First-principles data

## GeW2O7 [P4/nmm]
r²SCAN+U+rVV10 results
magnetization M: 0.00 μ_B/atom

## Si3W7 [R-3m, no. 166]
DFT (r2SCAN) results
magnetization M: 0.00 μ_B/atom